Simulation summary

| Crystal | Symmetry | Case | Functional | Remark | Vacuum work function [eV] |
|---|---|---|---|---|---|
| Y3Ge2Si2 | C2/m | (001) surface, 6.7 Å film | HSE06 | - | 2.7 |
| MgTaIrZn | F-43m | (110) surface, 4.4 Å film | HISS | - | 4.1 |
| tetragonal PdNiAu6 intermetallic | I4/mmm, No. 139 | (100) slab, 10.1 Å slab | HSE06 | - | 5.1 |
| orthorhombic Cu2BSe3 | Cmc2_1, No. 36 | (100) slab, 11.0 Å slab | PBEsol | - | 5.3 |
| Sc2CoGa intermetallic | - | thin (110)-oriented layer, approx. thickness 9 Å, Al instead of the outermost Ga | PBEsol | - | 3.6 |
| rhombohedral In3AlN4 (indium aluminum nitride) | R-3m, No. 166 | (11-20) slab, 8.0 Å slab | PBEsol | - | 4.5 |
| monoclinic vanadium tetraphosphide (VP4) | C2/c, No. 15 | (001) slab, 8.1 Å slab | r2SCAN | - | 5.2 |
| IrSn2 intermetallic | - | thin (311)-oriented layer, approx. thickness 8 Å, Pb instead of the outermost Sn | PBEsol | - | 4.3 |
| trigonal Mg2Y3In intermetallic | P-3m1, No. 164 | (10-10) slab, 9.1 Å slab | r2SCAN | - | 3.4 |
| thorium monoantimonide (ThSb) | - | thin (110)-oriented layer, approx. thickness 11 Å, Gd instead of the outermost Th | HSE06 | - | 3.9 |
| MgPdAuZn intermetallic | - | thin (110)-oriented layer, approx. thickness 13 Å, Pt instead of the outermost Au | HSE06 | - | 4.2 |
| trigonal LiYbCu2P2 (lithium ytterbium copper phosphide) | P-3m1, No. 164 | (10-10) slab, 3.4 Å slab | r2SCAN | - | 4.3 |
| trigonal Co3AuSn2 intermetallic | P-3m1, No. 164 | (10-10) slab, 11.2 Å slab | HSE06 | doubtful | 4.4 |
| rhombohedral MnCo3 intermetallic | R-3m, No. 166 | (0001) slab, 15.8 Å slab | HLE17 | doubtful | 5.1 |
| Sc2RuBi | P4/mmm | (110) surface, 4.6 Å film | EV93 | - | 3.5 |
| tetragonal Nb2FePd intermetallic | P4/mmm, No. 123 | (110) slab, 6.0 Å slab | r2SCAN | - | 4.2 |